Simulation summary

Formula; System; Method; Remark; Result
am-HfO2 with a surface OH concentration of 6.7 per nm²; "C atom (bonded to 3 H and Si; one of 2 alike) of intact adsorbed SiMe2Cl2, surface concentration Γ = 0.84 nm⁻²"; PBEsol ΔSCF on r2SCAN+rVV10 geometries; "its lab check passed, but had no case like this; one small patch, and a learned potential made the glass; at best metastable, as a reacted form is lower; a bond of the surface opens"; C 1s binding energy (referenced to the vacuum level of the adsorbate-free surface, calibrated to one measured line) 288.96 eV
hydroxylated α-Al2O3(0001), with 15.3 bridging OH per nm²; "C atom (bonded to 3 C; 3.0 Å above the adsorbate-free surface's top heavy atom) of intact adsorbed Mg(EtCp)2, coverage 0.73 per nm²"; HSE06 ΔSCF on r2SCAN+rVV10 geometries; "its lab check passed, but had no case like this; partly dissociated, with a bond stretched by over 18%"; C 1s binding energy (referenced to the vacuum level of the adsorbate-free surface, calibrated to one measured line) 286.99 eV
SiO2(101) (α-cristobalite, single SiOH: 4.9 nm⁻²); "C atom (in C4H11HfO2; bonded to 3 H and C; one of 2 alike) of the adsorbed product of the step O-Hf(OEt)3* → O-HfH(OEt)2* + MeCH=O (earlier: Hf(OEt)4 monomer binds at O-H and loses OEt as EtOH), surface concentration Γ = 0.61 nm⁻²"; HSE06 ΔSCF on r2SCAN+rVV10 geometries; "its lab check passed, but had no case like this; the product may have lower forms"; C 1s binding energy (referenced to the vacuum level of the adsorbate-free surface, calibrated to one measured line) 290.32 eV
hydroxylated monoclinic ZrO2(-111) surface (4.5 bridging OH/nm²); "C atom (bonded to 2 H, N and C; one of 3 alike) of intact adsorbed NEt3, surface concentration Γ = 0.75 nm⁻²"; PBEsol ΔSCF on r2SCAN+rVV10 geometries; its lab check passed, but had no case like this; C 1s binding energy (referenced to the vacuum level of the adsorbate-free surface, calibrated to one measured line) 290.37 eV
bare Pt(111) surface; "C atom (in C2H6Ga; bonded to 3 H and Ga; one of 2 alike) of the adsorbed product of the step GaMe3 → GaMe2* + Me*, surface concentration Γ = 0.94 nm⁻²"; r2SCAN ΔSCF on r2SCAN+rVV10 geometries; "its lab check passed, but had no case like this; the program warned about the relaxation's electronic state; the product may have lower forms"; EB(C 1s) (EF = 0, calibrated to one experimental line) 282.51 eV
amorphous Si3N4 with 4.3 NH2 and 4.3 NH per nm²; "C atom (in a molecule with no bond to the surface; bonded to 2 H and 2 C; 2.4 Å above the adsorbate-free surface's top heavy atom) of intact adsorbed Ru(EtCp)2, coverage 0.86 per nm²"; r2SCAN ΔSCF on r2SCAN+rVV10 geometries; "its lab check passed, but had no case like this; one small patch, and a learned potential made the glass; the surface is metastable, as it has a lower form"; C 1s binding energy (referenced to the vacuum level of the adsorbate-free surface, calibrated to one measured line) 289.54 eV
bare Cu(111) surface; "C atom (in C11H10Co2O5; bonded to O and Co, and to Cu of the surface; C-O 1.17 Å, C-Co 1.84 Å, C-surface Cu 2.05 Å; one of 2 alike) of the adsorbed product of the step CCTBA → CO* + C11H10Co2O5* (CCTBA dissociates at its Co-C bond), surface concentration Γ = 1.14 nm⁻²"; PBEsol ΔSCF on r2SCAN+rVV10 geometries; "its lab check passed, but had no case like this; the product may have lower forms"; EB(C 1s) (EF = 0, calibrated to one experimental line) 286.15 eV
bare Rh(111) surface; "C atom (in C3NiO3; bonded to O and Ni) of the adsorbed product of the step Ni(CO)4 → Ni(CO)3* + CO*, surface concentration Γ = 1.01 nm⁻²"; r2SCAN ΔSCF on r2SCAN+rVV10 geometries; "its lab check passed, but had no case like this; the product may have lower forms"; EB(C 1s) (EF = 0, calibrated to one experimental line) 285.91 eV
bare Ru(0001); "C atom (in C14H18Ru; bonded to H and 2 C, and to Ru of the surface; C-C 1.43 to 1.47 Å, C-surface Ru 2.19 Å) of reacted Ru(EtCp)2 (rearranged), coverage 0.99 per nm²"; r2SCAN ΔSCF on r2SCAN+rVV10 geometries; "its lab check passed, but had no case like this; other products may be lower"; EB(C 1s) (EF = 0, calibrated to one experimental line) 283.70 eV
bare Ge(100), with buckled dimers (p(2×2)); C atom (bonded to 2 H, C and S) of intact adsorbed BuSH, coverage 0.78 per nm²; r2SCAN ΔSCF on r2SCAN+rVV10 geometries; "its lab check passed, but had no case like this; less sure, as electrons probably drifted into a level that the hole pulls down"; C 1s binding energy (referenced to the vacuum level of the adsorbate-free surface, calibrated to one measured line) 290.37 eV
amorphous Si2N2O with 1.7 NH2, 3.4 OH and 3.4 NH per nm²; "C atom (bonded to 3 H and C; one of 2 alike) of intact adsorbed acetone, coverage 0.85 per nm²"; r2SCAN ΔSCF on r2SCAN+rVV10 geometries; "its lab check passed, but had no case like this; one small patch, and a learned potential made the glass; the surface is metastable, as it has a lower form"; C 1s binding energy (referenced to the vacuum level of the adsorbate-free surface, calibrated to one measured line) 289.93 eV
bare Co(0001) surface; "C atom (in C2H5Zn; bonded to 3 H and C) of the adsorbed product of the step ZnEt2 → ZnEt* + Et*, surface concentration Γ = 1.19 nm⁻²"; r2SCAN ΔSCF on r2SCAN+rVV10 geometries; "its lab check passed, but had no case like this; the product may have lower forms; the hole is probably overscreened in this small cell; a charge-transfer final state, so the main line may lie higher"; EB(C 1s) (EF = 0, calibrated to one experimental line) 284.56 eV
Ir(111), with a quarter layer of O in fcc hollows (2×2); "C atom (in C7H9; bonded to H and 2 C; C-C 1.39 to 1.44 Å) of the adsorbed product of the step Ru(EtCp)2 → Ru(EtCp)* + EtCp*, coverage 0.98 per nm²"; PBEsol ΔSCF on r2SCAN+rVV10 geometries; "its lab check passed, but had no case like this; the product may have lower forms"; EB(C 1s) (EF = 0, calibrated to one experimental line) 283.50 eV
Si0.5Ge0.5(100) passivated with OH on the Si end and H on the Ge end of every dimer, switching sides from one dimer to the next in the row; "C atom (bonded to 3 H and N; one of 8 alike) of intact adsorbed Hf(NMe2)4, surface concentration Γ = 0.82 nm⁻²"; r2SCAN ΔSCF on r2SCAN+rVV10 geometries; "its lab check passed, but had no case like this; one random arrangement of the alloy; at best metastable, as a reacted form is lower"; C 1s binding energy (referenced to the vacuum level of the adsorbate-free surface, calibrated to one measured line) 290.41 eV
clean (10-10)-oriented AlN surface; "C atom (in C4H10Al; bonded to 2 H, C and Al, and to Al of the surface) of reacted AlEt3 (split into C4H10Al (on Al and N) and C2H5 (on Al)), surface concentration Γ = 1.08 nm⁻²"; r2SCAN ΔSCF on r2SCAN+rVV10 geometries; "its lab check passed, but had no case like this; other products may be lower"; C 1s binding energy (referenced to the vacuum level of the adsorbate-free surface, calibrated to one measured line) 289.18 eV
clean (001) face of TiSi2 in the C54 structure; C atom (bonded to 3 F, and to Si of the surface) of intact adsorbed CF3, surface concentration Γ = 0.64 nm⁻²; PBEsol ΔSCF on r2SCAN+rVV10 geometries; "its lab check passed, but had no case like this; the thin slab distorts; the surface is metastable, as it has a lower form"; EB(C 1s) (EF = 0, calibrated to one experimental line) 290.53 eV